Q: What does r²SCAN ΔSCF on r²SCAN+rVV10 geometries give for a C atom (in C4F6; bonded to F and 2 C, and to Si of the surface) of reacted hexafluorobutadiene (inserted into a surface Si-O bond) on dried a-SiO₂ slab with a free OH coverage of 1.4 nm⁻² and strained Si exposed at the surface (areal coverage of 0.69 per square nanometer) (remark: not checked against measurements; one small patch, and a learned potential made the glass; the surface is metastable, as it has a lower form; other products may be lower)?
A: The core-level C 1s binding-energy shift (relative to C bonded to 2 C and F in gaseous C4F6) is -0.85 eV, the initial-state part of the C 1s shift (relative to C bonded to 2 C and F in gaseous C4F6) is 0.21 eV and the final-state (screening) part of the C 1s shift (relative to C bonded to 2 C and F in gaseous C4F6) is -1.06 eV.

Task: estimate the LAK on r²SCAN geometries result for an O atom (bonded to 2 In, 1 Ga and 1 Zn; 3.42 Å from the defect) at an O vacancy holding one H (charge -1; as H on metal; the missing O was bonded to 3 Ga; nearest metals Ga at 1.4 Å, In at 2.1 Å, Zn at 2.4 Å, Ga at 3.3 Å and Ga at 3.4 Å) in amorphous indium gallium zinc oxide with an atomic ratio of In:Ga:Zn = 1:3:2 (remark: such values missed their lab check; a learned potential made the glass; metals trap two of the electrons, and in HSE06 such forms are almost never as stable as charge +1).
Answer: ¹⁷O NMR quadrupolar coupling parameter C_Q -1.94 MHz